First-principles data

Within vdW-DF2, WF6 adsorbed on bare Ti(0001) (coverage 0.84 per nm², reacted: split into WF2 (on Ti) and 4 × F (on Ti), 4 W-F bonds opened) (remark: the same calculation in r2SCAN+rVV10 missed its lab check; other products may be lower) is found to have a reactive adsorption energy from the gas (negative if exothermic) of -10.22 eV.
gaseous Ir(CO)⁺ (triplet, cation of: carbonyliridium) was studied in B2GP-PLYP-D3(BJ)//ωB97X-D3(BJ) (remark: the singlet is spin-contaminated, so the true gap is probably about twice this), where its electronic energy of the singlet relative to the triplet equals 0.24 eV.
polar orthorhombic (Pca2_1) Hf0.5Zr0.5O2, Y on 6.25% of cation sites, Sc on 6.25% of cation sites, compensating O vacancies on 3.12% of O sites (stress-free, single Hf14Zr14Y2Sc2O62 special quasirandom structure, collective polarization reversal through the nonpolar tetragonal intermediate) was studied in DFT (r2SCAN) (remark: the same calculation in r2SCAN+rVV10 missed its lab check; the polar phase is strongly distorted; probably an upper bound; real films switch at far lower fields), where its intrinsic coercive field from the path's steepest slope (forward) equals 5.9 MV/cm and its intrinsic coercive field from the path's steepest slope (backward) equals 4.8 MV/cm.
BF3 adsorbed on chlorinated m-HfO2(-111) (2.3 nm⁻² terminal Cl, 6.9 nm⁻² bridging Cl) (0.76 intact molecules per nm²) was studied in rev-vdW-DF2//r2SCAN+rVV10 (remark: not checked against measurements), where its adsorption energy (negative if bound) equals -0.24 eV.